Calculations on Sn substituting for Al in B2 NiAl [Pm-3m] (1 in 16) with DFT (PBEsol) yield a substitution energy of 1.4 eV.
Calculations on Al replacing Si (Al_Si) in tetragonal CePd2Si2 [I4/mmm, #139] ((001)-oriented, in-plane biaxial strain of -1.6%, 1 of 10 sites doped) with DFT (r2SCAN) (remark: doubtful: it includes the strain energy of another functional's geometry) yield a substitution energy of 0.3 eV.
Calculations on Cu replacing Co (Cu_Co) in CoP3 skutterudite (1/8 substitution) with PET-OMat-S (machine-learned potential) yield a substitution energy of 2.5 eV.
With DFT-LDA, we obtain for Cd replacing Li (Cd_Li) (4-fold site) in monoclinic LiH2N [C2, #5] (1/8 substitution) (remark: doubtful: it includes the strain energy of another functional's geometry) a substitution energy of 3.5 eV.
With r²SCAN+SOC, we obtain for V substituting for Re in cubic ReO3 [Pm-3m] (1 in 8) (remark: doubtful: it includes the strain energy of another functional's geometry) a substitution energy of -1.5 eV.
With DFT (PBEsol), we obtain for Si substituting for Ga (site 2 of 4) in InGa4N5 [R3m] (1 in 12) (remark: doubtful: it includes the strain energy of another functional's geometry) a substitution energy of -0.2 eV.
Calculations on Er replacing Al (Er_Al) in layered hexagonal AlN (1/16 substitution) with DFT (PBE) yield a substitution energy of 2.0 eV.
With DFT (PBEsol), we obtain for Sn substituting for Al in Co4Ti3Al [Im-3m] (1 in 4) a substitution energy of 1.1 eV.
With DFT (PBEsol), we obtain for I replacing Br (I_Br) in CaCl2-type CaBr2 (1/16 substitution) a substitution energy of 0.6 eV.
With DFT (r2SCAN), we obtain for Cd substituting for Sn in Ni4AuCuSn2 [R-3m] (1 in 8) a substitution energy of 0.5 eV.
With PBE+D3(BJ), we obtain for Sb replacing S (Sb_S) (site 1 of 6) in monoclinic PdTiMoS6 [Cm, #8] (1/30 substitution) a substitution energy of 0.8 eV.
Calculations on Ga substituting for Al in In2AlSb3 [P3m1] (1 in 4) with PET-OMat-S (machine-learned potential) yield a substitution energy of 0.0 eV.
With DFT (PBE), we obtain for Pb replacing In (Pb_In) (site 1 of 5) in trigonal In5AlN6 [P3m1, #156] (1/15 substitution) (remark: doubtful) a substitution energy of 1.7 eV.
Calculations on Au replacing Mg (Au_Mg) in cubic Mg3CuO4 [Pm-3m, #221] (1/12 substitution) with DFT (PBEsol) yield a substitution energy of 8.2 eV.
With PET-OMat-S (machine-learned potential), we obtain for Br substituting for S in Hf2S [P63/mmc] (1 in 8) a substitution energy of 2.4 eV.
With r²SCAN+D3(BJ)-ATM, we obtain for C replacing N (C_N) (site 2 of 6) in monoclinic InScN2 [Cm, #8] (1/18 substitution) (remark: doubtful: it includes the strain energy of another functional's geometry) a substitution energy of 3.5 eV.
With PET-OMat-S (machine-learned potential), we obtain for Hf replacing Y (Hf_Y) (site 2 of 2) in monoclinic Y2TaNbO8 [C2, #5] (1/4 substitution) a substitution energy of 1.3 eV.
Calculations on I replacing Te (I_Te) in rhombohedral PbSnSe2Te [R3m, #160] (1/7 substitution) with r²SCAN+rVV10 (remark: doubtful: it includes the strain energy of another functional's geometry) yield a substitution energy of -0.8 eV.
Calculations on Cl replacing S (Cl_S) (site 2 of 3) in rhombohedral Sn4S7Se [R3m, #160] (1/14 substitution) with PET-OMat-S (machine-learned potential) yield a substitution energy of -0.7 eV.
With DFT (PBEsol), we obtain for As replacing P (As_P) (next to 4 Ga) in tetragonal Ga3AlP4 [P-4m2, #115] (1/16 substitution) a substitution energy of 0.2 eV.
With SevenNet-l3i5 (machine-learned potential), we obtain for a substitutional Nb impurity (Nb_Cu) in fcc Cu (1/27 substitution) a substitution energy of 0.6 eV.
Calculations on Sb replacing Sn (Sb_Sn) in trigonal GeSiCSn [P3m1, #156] (1/9 substitution) with PET-OMat-S (machine-learned potential) yield a substitution energy of 1.0 eV.
With PET-OMat-S (machine-learned potential), we obtain for Zn replacing Cd (Zn_Cd) (site 4 of 5) in trigonal MgCd5Te6 [P3m1, #156] (1/15 substitution) a substitution energy of 0.0 eV.
With PET-OMAD-S (machine-learned potential), we obtain for B replacing C (B_C) (site 2 of 2) in trigonal W2C [P-31m, #162] (1/9 substitution) a substitution energy of -0.2 eV.
Calculations on Al substituting for Zn (site 1 of 3) in LaPt2Zn [P63/mmc] (1 in 6) with DFT (PBEsol) yield a substitution energy of -0.7 eV.
Calculations on In replacing Pb (In_Pb) in B1 PbTe (1/16 substitution) with DFT (PBEsol) (remark: doubtful) yield a substitution energy of 0.5 eV.
With SCAN, we obtain for Ru replacing In (Ru_In) (next to 1 As and 3 P) in trigonal In3P2As [P3m1, #156] (1/12 substitution) (remark: doubtful: it includes the strain energy of another functional's geometry) a substitution energy of 1.8 eV.
With PET-OMat-S (machine-learned potential), we obtain for Zn replacing Al (Zn_Al) in trigonal AlBN2 [P3m1, #156] (1/9 substitution) a substitution energy of 3.8 eV.
With SevenNet-0 (machine-learned potential), we obtain for P replacing O (P_O) (next to 4 Zn) in trigonal CdZnO2 [P3m1, #156] (1/16 substitution) a substitution energy of 3.4 eV.
Calculations on Hg replacing Al (Hg_Al) (site 2 of 2) in tetragonal TiNbRu4Al2 [P4/mmm, #123] (1/8 substitution) with DFT-LDA yield a substitution energy of 3.2 eV.
Calculations on Au substituting for Mg in MgSn2O3 [P21/m] (1 in 4) with DFT (PBE) yield a substitution energy of 5.7 eV.
With PBE+D3(BJ), we obtain for Si replacing Ga (Si_Ga) in cubic GaN (1/16 substitution) (remark: doubtful: it includes the strain energy of another functional's geometry) a substitution energy of -0.4 eV.